Task: estimate the DFT (PBEsol) result for Co2Rh3Ru in C2/m (+2.4% biaxial strain in the (001) plane, other dimensions held).
Answer: calculated band-gap energy 0.00 eV

Q: What does DFT (PBE) give for LaGdO3 in P3m1 (+2% biaxial strain in the (0001) plane)?
A: The maximum local spin moment is 6.775 μ_B, the elastic strain energy is 8.579 meV atom⁻¹ and the mean in-plane stress σ∥ (positive = tensile) is 4.444 GPa.

Task: estimate the optB88-vdW result for In2O in Pn-3m.
Answer: N(E) within ~0.2 eV of EF 0.641 states/eV per atom

Q: What does LAK give for Ga2InSb3 in Imm2 (remark: doubtful: the gap is so narrow that the bands may be crossed or inverted)?
A: The calculated Eg^dir is 0.132 eV.